Crystal  System  Theory  Remark  ⁷¹Ga QCC (C_Q) [MHz]  EFG asymmetry parameter η
amorphous gallium zinc oxide with an atomic Ga:Zn ratio of 5:1  Ga atom (bonded to 4 O at 1.80 to 1.90 Å) (the higher in coupling of 2 such), pristine structure from quench run 3  DFT (r2SCAN)  such values missed their lab check; a learned potential made the glass  17.7  0.61